crystal	system	functional	remark	Mo Bader charge (ground state) [e]	q_Bader(Mo) with the core hole (hole charge included) [e]	max–min spread in initial-state Mo 3d5/2 chemical shifts among like atoms [eV]
Mo(110) (clean surface)	surface Mo atom (bonded to 10 Mo, and to Cl of the adsorbate; level with the adsorbate-free surface's top heavy atom; one of 8 alike) beside the adsorbed product of the step WCl4* → WCl3* + Cl* (earlier: WCl5 dissociates at its bond to Cl), coverage 0.89 per nm²	r²SCAN on r²SCAN+rVV10 geometries	the product may have lower forms	0.13	-0.30	0.16